DFT results

[HSE06] O-vacancy defect near the interface between HfO2 and Ge(001), 2.4 Å into the amorphous HfO2 from interface 1, the upper (001) face of Ge against HfO2, total charge +1, reaction: H in the O vacancy → the vacancy + H on a nearby anion (remark: one path at one site in one model; more than one step, with one saddle converged; not checked against measurements): forward barrier = 2.31 eV
[HSE06] near-interface oxygen vacancy in a-HfO2/a-Al2O3, 0.1 Å into the amorphous Al2O3 from interface 1, total charge 0, reaction: the O vacancy + H2 → 2 H on its cations (remark: one path at one site in one model; the vacancy has moved by the start; more than one step, with one saddle converged; a lower spin state wasn't relaxed; not checked against measurements): forward barrier = 0.96 eV
[r2SCAN] three-coordinated Si defect (2 × Si, 1 × O neighbors) near the interface of Si(001) with HfSiO4, 0.7 Å into the Si from interface 1, the upper (001) face of Si against HfSiO4, total charge 0, reaction: Si-H + HF → Si-F + H2 (remark: one path at one site in one model; not checked against measurements): forward barrier = 0.48 eV, reverse barrier = 1.48 eV, reaction energy (final less initial state) = -1.00 eV
[r2SCAN+rVV10] near-interface O vacancy in a-SiO2/β-Ga2O3(-201), 1.7 Å into the β-Ga2O3 from interface 1, total charge 0, reaction: the O vacancy + H2 → 2 H on its cations (remark: one path at one site in one model; the start was held apart, and is no minimum; not checked against measurements): forward barrier = 0.84 eV, reaction energy (final less initial state) = -1.11 eV
[r2SCAN] an O vacancy near the interface of HfO2/SiO2 on Si0.75Ge0.25(001) strained to Si, 0.7 Å into the amorphous SiO2 from interface 1, the upper (001) face of Si0.75Ge0.25 against SiO2, total charge 0, reaction: Si-Si + H2O → Si-OH + H-Si (remark: one path at one site in one model; not checked against measurements): forward barrier = 0.69 eV, reverse barrier = 2.17 eV, reaction energy (final less initial state) = -1.49 eV
[r2SCAN] an O vacancy near the interface of amorphous Al2O3 on amorphous SiO2, 0.9 Å into the amorphous SiO2 from interface 1, total charge 0, reaction: Si-Si + a free H atom → Si• + H-Si, or a bridge of H (remark: one path at one site in one model; the start is hardly a minimum; the reactants have a lower arrangement; not checked against measurements): forward barrier = 0.00 eV, reaction energy (final less initial state) = -0.39 eV
[HISS] ordinary oxygen site in the vicinity of the interface of amorphous HfO2 on amorphous InGaZnO4, 5.6 Å into the amorphous HfO2 from interface 2, total charge +1, reaction: O-H → H on another O, sought towards the channel's middle (remark: one path at one site in one model; not checked against measurements): forward barrier = 1.27 eV, reverse barrier = 1.68 eV, reaction energy (final less initial state) = -0.41 eV
[r2SCAN] dangling bond of Ge3≡Ge• type near the Ge(001)/Al2O3 interface, 0.7 Å into the Ge from interface 1, the upper (001) face of Ge against Al2O3, total charge 0, reaction: Ge-H + H′2 → Ge-H′ + HH′ (remark: one path at one site in one model; an end point may not be fully relaxed; more than one step, with one saddle converged; the path dips below its start; HSE06 and r2SCAN have different tops; not checked against measurements): forward barrier = 0.88 eV